First-principles data

We ran DFT-PBEsol on TiSiC2 (space group P3m1, no. 156) (remark: doubtful) and found that its electron effective mass m* is 0.75 m₀.